Calculated properties

r2SCAN+rVV10 predicts that NaTl₃Sb₂Te₆ in C2/m, no. 12 has an energy of formation of -0.32 eV/atom.
r2SCAN predicts that MgZr₅Co₆ in Immm, no. 71 has an energy of formation of -0.27 eV/atom.